Simulation summary

the (10-10) FeCo8Ni3 surface in P-31m, No. 162 (11.1 Å film) was studied in r²SCAN, where its electronic DOS in a window of about ±0.2 eV centered on the Fermi energy equals 0.803 states/eV per atom, its spin polarization P close to the Fermi level equals -67.57 % and its maximum spin magnetic moment on a single atom equals 2.891 μB.
CaRhP in I41md was studied in GGA-PBEsol, where its electronic DOS in a window of about ±0.2 eV centered on the Fermi energy equals 0.448 states/eV per atom, its modulus of rigidity (Hill average) equals 39.55 GPa, its modulus of elasticity (Hill average) equals 106.0 GPa, its second-order elastic constant C11 equals 158.0 GPa, its second-order elastic constant C12 equals 60.55 GPa and its second-order elastic constant C13 equals 93.39 GPa.
The (010) surface of Rh4NiZn in C2/m (15.7 Å film) was studied in r²SCAN, where its electronic DOS in a window of about ±0.2 eV centered on the Fermi energy equals 1.505 states/eV per atom.
Within vdW-DF3-opt2, the (001) surface of V3SiC in Pnma (11.1 Å film) is found to have an electronic DOS in a window of about ±0.2 eV centered on the Fermi energy of 0.823 states/eV per atom.
the (110) Sr2Ca surface in I4/mmm, No. 139 (5.8 Å film) was studied in HSE06, where its electronic DOS in a window of about ±0.2 eV centered on the Fermi energy equals 1.003 states/eV per atom.
Within rVV10, Hf3S2SeTe3 in Cm, No. 8 is found to have an electronic DOS in a window of about ±0.2 eV centered on the Fermi energy of 0.166 states/eV per atom.
Within r²SCAN, ThOsSi3 in I4mm, No. 107 is found to have an electronic DOS in a window of about ±0.2 eV centered on the Fermi energy of 0.321 states/eV per atom.
Within r²SCAN, a slab cut parallel to the (0001) plane of CaAu3Zn3 (about 10 Å thick (on the ordered crystal's own axes), with Sr for the outermost Ca) is found to have an electronic DOS in a window of about ±0.2 eV centered on the Fermi energy of 0.356 states/eV per atom.